DFT results

When the Te(NiPr2)⁺ + Cl + 2e⁻ channel in electron ionization of gaseous TeCl(NiPr2) is calculated with PBE0-D3(BJ)//ωB97X-D3(BJ) (remark: not checked against measurements; a ground state's spin is unsure), the thermochemical reaction threshold ΔE(0 K) is 9.85 eV. When the complex formed by a silicon atom occupying a gallium lattice site and a nitrogen atom occupying an arsenic lattice site in GaAs (charge state 0, total spin 1/2, point group approx. Cs) is calculated with PBEsol on HSE06 geometries (remark: this charge is never the stable one; probably depends on the cell's size), the summed spin population Σρ(As) is 0.41 electrons, the summed spin population Σρ(Ga) is 0.46 electrons, the summed spin population Σρ(N) is 0.06 electrons and the summed spin population Σρ(Si) is 0.07 electrons. When H diffusion along the coincidence interface of Cu(111) with N-terminated wurtzite AlN(000-1) (matched at 13:9 surface cells, rotated by 13.9°, AlN strained by -2.2% and -2.2%) is calculated with r2SCAN (remark: this method missed its lab check; an idealized interface; some host atoms leave their sites in the lowest form; the cell's two interfaces act on each other across the thin layer), the E_m of interstitial H along [-101] is 0.93 eV and the E_m of interstitial H along [1-21] is 0.93 eV. We ran rev-vdW-DF2 on the reaction NH3* → NH2* + H* on Ir(211) precovered with 1.6 acac per nm² (1.82 nm² cell, acac: acetylacetonate) (remark: this method missed its lab check on clean surfaces' barriers; the layer has a lower arrangement that the search missed; counts from the reactant's rearranged layer; the search may have missed a lower arrangement of the layer; any barrier to entering the layer is left out) and found that its transition-state energy referenced to the vapour-phase reactant is -0.31 eV. We ran rev-vdW-DF2 on substitutional Rh at a site 1.9 Å below the Pd(100) surface and found that its height of Rh relative to the top atomic plane of the clean surface is -1.94 angstrom, its Rh off-centering distance is 0.01 angstrom, its shortest d(Rh–Pd) is 2.72 angstrom, its QTAIM charge of Rh is 0.14 e and its largest shift in a host atom's position is 0.03 angstrom. We ran r2SCAN-D4/SMD//B3LYP-D4 on the aqueous cleavage of the W-O bond of WO2(OH)-OWO2OH (a cluster model of WO3) by Cl⁻ (3 further explicit waters, etchant at 1 mol/L, a path on which the metal first binds the new group) (remark: this method missed its lab check; the change with temperature is unreliable; rough, as its top isn't a saddle; the metal has fewer neighbors than in many solids, so may react far more easily than its film; the metal may hold too few waters; ωB97M-V's barriers on metals are below measured ones; forms with a further bridge, which can be much lower, were left out) and found that its per-bond log10 TST rate (rate in s⁻¹) for 1 M etchant at T = 80 °C is 6.4. We ran r2SCAN on an In atom (with a share of the trapped electrons; neighbours O at 2.11, 2.12 and 2.20 Å; nearest metal Zn at 3.06 Å; 1.71 Å from the defect) at an O vacancy with one H 2.7 Å away (charge -1; as H on metal; the missing O was bonded to 2 In and 2 Zn; the metals nearest to the vacant site are In at 1.7 Å, Zn at 1.9 Å, In at 2.0 Å, Zn at 2.7 Å and Ga at 3.6 Å) in amorphous phase of In-Ga-Zn-O with 5:1:6 cation stoichiometry (remark: such values missed their lab check, which had only other elements; a learned potential made the glass; it may ionize in a larger cell; metals trap two of the electrons, and in HSE06 such forms are almost never as stable as charge +1) and found that its ¹¹⁵In C_Q is -338 MHz and its electric field gradient asymmetry parameter is 0.36. We ran r2SCAN on CdTe (F-43m) (under uniaxial compression along [111], all other stress components relaxed) and found that its separation of the cadmium–tellurium neighbours most extended by the load at 0% applied compressive strain is 2.838 angstrom, its separation of the cadmium–tellurium neighbours most extended by the load at 0.8% applied compressive strain is 2.836 angstrom, its separation of the cadmium–tellurium neighbours most extended by the load at 2% applied compressive strain is 2.834 angstrom, its separation of the cadmium–tellurium neighbours most extended by the load at 4% applied compressive strain is 2.830 angstrom, its separation of the cadmium–tellurium neighbours most extended by the load at 6% applied compressive strain is 2.828 angstrom and its separation of the cadmium–tellurium neighbours most extended by the load at 8% applied compressive strain is 2.827 angstrom.